DFT results

HSE06 run on CdI2-type magnesium iodide(10-11) surface, I termination above Mg, from the bulk band edges finished: VBM depth below vacuum = 7.46 eV
HSE06 run on Ag₃SnP₇(010) surface in P2₁/m, monoclinic, a half-occupied layer of AgSnP termination above Ag, from the bulk band edges finished: electron affinity (EA) = 3.77 eV
r2SCAN+rVV10 with HSE06 band edges run on BiI3 in P-31m, Cr on Bi's site finished: full width at half maximum of the emission band at 300 K for hole capture at charge -1 = 0.43 eV
r2SCAN run on monoclinic praseodymium scandium borate(10-2) surface, a half-occupied layer of B₄O₁₂ termination above PrSc₃ finished: surface energy σ = 1.42 J m⁻²
HSE06 run on MgCd2S3 in Cmc21, (100) surface, ending in CdS over MgS, from the bulk band edges finished: VBM depth below vacuum = 7.04 eV
r2SCAN+rVV10 with HSE06 band edges run on copper indium telluride in I-42d, tetragonal, indium antisite on the tellurium site (remark: further charges may be stable) finished: number of singly occupied orbitals in the 0 charge state = 1, number of singly occupied orbitals in the -1 charge state = 0.00
r2SCAN run on Ag₂AlBS₄(101) surface in I-4, tetragonal, S termination above B, from the bulk band edges finished: VBM depth below vacuum = 6.25 eV
r2SCAN+rVV10 run on antimony(III) selenide(010) surface in P2₁/c, monoclinic, Se termination above Se and 2 Sb finished: outward displacement of the outermost Se atoms relative to the slab centre = -0.03 Å